Calculated properties

[optB86b-vdW] TiH2, (111) film, about 8 Å thick, with I for the outermost H: E_vac − E_F = 3.05 eV
[LDA] RuOCl2 in Immm, sheet, 1 layer: E_vac − E_F = 5.90 eV
[LDA] gamma-TiAl in P4/mmm, (101) surface, 6.9 Å film: E_vac − E_F = 4.51 eV
[AM05] Al2Cu2Pt, (001) slab, t_film ≈ 13 Å, surface ∥ parent {110}_tet, Co replacing the outermost Cu: E_vac − E_F = 3.93 eV